diamond cubic elemental silicon (space group Fd-3m), complex formed by chromium in an interstitial position and a substitutional carbon atom, charge 0, spin 2, about Cs symmetry, nucleus: Si with 4 Si at 2.35 to 2.38 Å, 5.02 Å from the atom with the most spin, mean of 2 alike by PBEsol on HSE06 geometries → Voronoi atomic spin population ρ 0.019 electrons